DFT results

freestanding Hf₀.₅Zr₀.₅O₂ membrane with (001) faces and 6 cation layers, derived from the monoclinic P21/c polymorph, Hf and Zr in alternate planes, 2×1 cell, bare, doped with 1 Mg for Hf and 1 O vacancy per 53 Å² cell, dopants in the outermost cation layer at the face with the lower vacuum level before doping by r2SCAN+rVV10 (remark: not checked against measurements) → Mg solution energy with rocksalt MgO as source and monoclinic HfO₂ as sink -0.077 eV per Mg, change in vacuum level difference upon doping (initially higher-E_vac face minus initially lower-E_vac face) 0.59 eV